Simulation summary

clean CoSi$_2$(111) surface with Si–Co–Si trilayer termination, Sn atom (in Cl2Sn; bonded to 2 Cl, and to Co of the surface) of reacted SnCl4 (split into Cl2Sn (on Co and Si) and 2 × Cl (on Co and Si)), coverage = 0.91/nm2
functional: RPBE ΔSCF on r2SCAN+rVV10 geometries
remark: not checked against measurements; other products may be lower
core-level Sn 3d5/2 binding-energy shift (relative to Sn bonded to 4 Cl in gaseous SnCl4, after adding the adsorbate-free surface's work function): -3.80 eV

OH/H-terminated Ge(100)-(2×1) (one of each per dimer, all OH on the same side of the dimer row), Sn atom (in C6H18N3Sn; bonded to 3 N, and to O of the surface) of the adsorbed product of the step O-H* + Sn(NMe2)4 → O-Sn(NMe2)3* + HNMe2, coverage = 0.78/nm2
functional: PBEsol ΔSCF on r2SCAN+rVV10 geometries
remark: not checked against measurements; the product may have lower forms; less sure, as electrons probably drifted into a level that the hole pulls down
core-level Sn 3d5/2 binding-energy shift (relative to Sn bonded to 4 N in gaseous Sn(NMe2)4): -0.34 eV

bare rutile SnO2(110), surface Sn atom (bonded to 5 O, and to O of the adsorbate; 1.4 Å below the adsorbate-free surface's top heavy atom; one of 2 alike) beside reacted acetylacetone (enol) (split into C5H7O2 (on Sn) and H (on O)), coverage 0.78 per nm²
functional: PBEsol ΔSCF on r2SCAN+rVV10 geometries
remark: its lab check passed, but had no case like this; other products may be lower
core-level Sn 3d5/2 binding-energy shift (relative to the substrate's own line): 0.19 eV